Simulation summary

We ran G0W0@ωB97X-D3(BJ)//ωB97X-D3(BJ) on gaseous CoCl2(tmeda) (name: dichloro(tetramethylethylenediamine)cobalt) (remark: not checked against measurements) and found that its binding energy of occupied level 1 (counted from the highest, with levels of like energy grouped) is 8.6 eV, its binding energy of occupied level 2 (counted from the highest, with levels of like energy grouped) is 9.1 eV, its binding energy of occupied level 3 (counted from the highest, with levels of like energy grouped) is 9.2 eV, its binding energy of occupied level 4 (counted from the highest, with levels of like energy grouped) is 9.4 eV, its binding energy of occupied level 5 (counted from the highest, with levels of like energy grouped) is 9.5 eV and its binding energy of occupied level 6 (counted from the highest, with levels of like energy grouped) is 9.9 eV.

When the recoil ejection of AlCl from the surface of initially bare Al(100), then modified (added Cl: 6.3 per nm²) (kick along the outward normal to the group fragment of 1 Al and 1 Cl as a whole with ligands that it shared with its neighbours, which has 7 Al-Al and 1 Cl-Al bonds to the surface and whose Al lies 5.03 Å below the highest atom, 1.27 nm² cell at 0 K, one trajectory after a recoil of 4.885 eV) is calculated with r2SCAN molecular dynamics, the gain in potential energy (at 141.13 fs) is 3.50 eV, the gain in potential energy (at 176.19 fs) is 3.22 eV, the gain in potential energy (at 213.66 fs) is 3.15 eV, the gain in potential energy (at 261.85 fs) is 3.54 eV and the gain in potential energy (at 312.49 fs) is 3.39 eV.

When N_{As}–Si_{As} in zinc-blende GaAs in F-43m (charge -1, Cs symmetry, local vibrational mode: the 4th highest of 6) is calculated with r²SCAN, the harmonic wavenumber is 395 cm-1 and the harmonic wavenumber (³⁰Si in place of ²⁸Si at the defect's Si) is 384 cm-1.

We ran r²SCAN on niobium nitride (NbN) in Fm-3m (in compression along [111], other stresses relaxed) (remark: in r2SCAN the structure is unstable, or nearly so, even before it's strained) and found that its transverse strain (perpendicular to the load and to [1-10], at 0.8% compressive strain) is 0.3 %, its transverse strain (perpendicular to the load and to [1-10], at 2% compressive strain) is 0.8 %, its transverse strain (perpendicular to the load and to [1-10], at 4% compressive strain) is 1.6 %, its transverse strain (perpendicular to the load and to [1-10], at 6% compressive strain) is 2.3 %, its transverse strain (perpendicular to the load and to [1-10], at 8% compressive strain) is 3.1 % and its transverse strain (perpendicular to the load and to [1-10], at 10% compressive strain) is 4.0 %.

We ran TASK on a near-interfacial O vacancy in the am-Al2O3/SnO(001) heterostructure (1.5 Å into the amorphous Al2O3 from interface 2, at a site bonded to 3 Al) (remark: one site in one model; one charge is only metastable; a lower structure may be missing; the same calculation in HSE06 missed its lab check) and found that its transition level above valence band of SnO (+2/+1) is -0.69 eV and its transition level above valence band of SnO (+2/0) is -0.64 eV.

We ran rev-vdW-DF2//r2SCAN+rVV10 on SiH2Cl2 on SH/H-terminated Ge(100)-(2×1), one of each per dimer, with the SH groups all on one side of the dimer row (coverage 0.78 per nm², intact) (remark: not checked against measurements) and found that its adsorption energy (negative if bound) is -0.35 eV.

When Mo(CH2CHCHCH2)3* → Mo(CH2CHCHCH2)2(CH2CHCCH2)* + H* on Mo(110) precovered with 11.4 H/nm² (1.75 nm² cell) is calculated with optB88-vdW//rev-vdW-DF2 (remark: the same calculation in rev-vdW-DF2 missed its lab check on clean surfaces' barriers; the clean surface was searched harder than the layer), the energy of the transition state less that on the clean surface, both relative to the gas is 3.09 eV.

We ran r2SCAN+rVV10 on the reaction Ni(CO)4 → Ni(CO)3* + CO* (dissociative adsorption) on bare Cu(111) (0.88 nm² cell) and found that its zero-point correction to the activation barrier (from the adsorbed state) is -0.01 eV, its zero-point correction to the transition-state energy (relative to the separated reactants) is -0.05 eV, its zero-point correction to the adsorption energy before reaction is -0.04 eV and its zero-point correction to the reaction energy (from the separated reactants to the product) is -0.05 eV.

We ran rev-vdW-DF2//r2SCAN+rVV10 on the etch step (*O)SiF3 + HF(g) + HF(g) → *OH + HF(g) + SiF4(g) (HF breaking the last Si-O back bond, with a second HF as the proton's relay; once the site has reacted with 1 HF) on α-quartz SiO2(0001) with 9.7 geminal OH groups per nm² (1.44 nm² cell) (remark: not checked against measurements; other bonds change too) and found that its reaction energy (from the separated reactants to the separated products) is -0.38 eV, its reaction energy (from the separated reactants to the adsorbed products, before desorption) is -0.37 eV and its desorption energy of both gaseous products is 0.00 eV.

When Y on Ni's site in Ni2Al3 in P-3m1 is calculated with optB86b-vdW on r2SCAN geometries (remark: not checked against measurements), the solution energy (against bulk Y and bulk Ni) is 3.17 eV.

When a single Sb adatom on Ir(100) is calculated with r2SCAN+rVV10 (remark: this method missed its lab check on barriers), the hopping diffusion barrier in the easiest direction is 1.117 eV.

When Cl on O's site in amorphous In-Ga-Zn oxide (In:Ga:Zn = 1:1:4) (at an O site originally bonded to Ga at 1.85 Å, Ga at 1.85 Å, Zn at 1.92 Å) is calculated with HISS (remark: a learned potential made the glass; not checked against measurements; one site in one model), the Fermi level, counted upwards from the conduction band minimum, at which the ion takes two electrons and parts into a neutral O vacancy and a distant ion (charge +1) is -0.02 eV.